[DFT (r2SCAN)] hexagonal CoSc6Sb2 (P-62m): formation enthalpy = -0.7 eV atom⁻¹
[hybrid DFT (HSE06)] tetragonal cesium tetraperoxotantalate (I-42m): atomic volume = 20 Å³ per atom
[HSE06 with spin-orbit coupling where it matters, over all directions] Ag2InAlSe4 (I-4): conduction-band effective mass = 0.15 m_e
[r2SCANh] hexagonal Zr3Mg2O8 (P6_3mc): calculated smallest direct band-gap energy Eg,dir = 5.61 eV, calculated Eg (with SOC) = 5.55 eV, mass density = 4.61 g/cm3, formation energy ΔEcp relative to the most competing phases = 145 meV/atom